Simulation summary

With M06-HF, we obtain for GaAlCu$_{2}$SSe$_{3}$ (space group P1, No. 1) a calculated direct gap E$_{g}$,dir of 7.587 eV.

With HSEsol, we obtain for ZnNa$_{2}$Br$_{4}$ (space group Cmmm, No. 65) a calculated direct gap E$_{g}$,dir of 4.399 eV.

Calculations on ThK$_{4}$O$_{4}$ (space group C2/m, No. 12) with hybrid DFT (HSE06) yield a calculated direct gap E$_{g}$,dir of 2.702 eV, a modulus of rigidity (Hill average) of 17.26 GPa, a VRH Young's modulus of 43.54 GPa, a Hill-averaged Poisson ratio of 0.261, a longitudinal wave speed c$_{L}$ in a polycrystal of 3.670 km/s and a speed of sound (shear waves, polycrystal) of 2.087 km/s.

Calculations on Mo$_{2}$InCsO$_{8}$ (space group P$\bar{3}$m1, No. 164) (-1.2% uniaxial strain along [11-20]) with MS1 yield a calculated direct gap E$_{g}$,dir of 4.602 eV.